Calculations on Ni3 Pt1 Sb4 Sr2 (space group P-4m2, tetragonal) with r2SCAN yield an imaginary part of the interband dielectric function at 3 eV of 8.2 and an imaginary part of the interband dielectric function at 5 eV of 8.0.